{"formula": "PtRh3Cu2Al10", "sg": "Amm2", "xc": "r²SCAN", "average volume per atom [Å³/atom]": 14}
{"formula": "Br1 H3 Li1 N1", "sg": "P21", "case": "in the unit cell of LiH3NI", "xc": "DD-RSH-CAM", "calculated smallest valence-to-conduction band gap at the same k-point [eV]": 7.656}
{"formula": "Na2CdGeS4", "sg": "Pmn21", "xc": "PET-MAD-S 1.6 (machine-learned potential)", "heat of formation [eV per atom]": -0.9}
{"formula": "Ge2 Ni2 Ti1 Zr1", "sg": "Pmn21", "xc": "GGA-PBEsol", "heat of formation [eV per atom]": -0.8}
{"formula": "cubic BaSnO3", "sg": "Pm-3m", "xc": "WC", "calculated band gap [eV]": 0.5, "observed": "band gap = 3.0 eV (perovskite, approximate)"}
{"formula": "tetragonal rutile VO2", "xc": "SCAN", "net magnetic moment μ [Bohr magnetons per atom]": 0.3}
{"formula": "cubic Bi2Sn2O7", "xc": "GGA-PBEsol", "heat of formation [eV per atom]": -1.6}
{"formula": "Ni2AuIn", "sg": "P4/mmm", "xc": "SCAN+rVV10", "calculated band gap [eV]": 0.0}